{"compound": "jimboite (Mn3B2O6)", "system": "Se at the O position (site 1 of 2), 1/24 substitution", "method": "hybrid DFT (HSE06)", "remark": "not the ground state", "substitutional energy [eV]": 5.06}
{"compound": "monoclinic Y2ScZr3N6", "space_group": "C2/m, #12", "method": "DFT (PBEsol)", "θ_D^el [K]": 706.7}